First-principles data

N on O's site in amorphous In2O3, at an O site originally bonded to In at 2.12 Å, In at 2.12 Å, In at 2.18 Å, In at 2.25 Å by HSE06 (remark: a learned potential made the glass; not checked against measurements, and a related check on crystals missed; the RPA puts such levels lower in energy; one site in one model) → (1+/1-) charge transition level below the CBM 0.64 eV
interstitial H in amorphous In-Ga-Zn oxide (In:Ga:Zn = 2:2:1), 168-atom sample no. 5 by DD-PBE0 (remark: a learned potential made the glass; not checked against measurements) → +1/-1 charge-state transition level measured downward from the CBM (each charge at its preferred site, non-hydride configurations excluded at -1) -0.47 eV, trap depth below E<sub>C</sub> of the (+1/-1) level, with the energetically preferred site taken for each charge -0.45 eV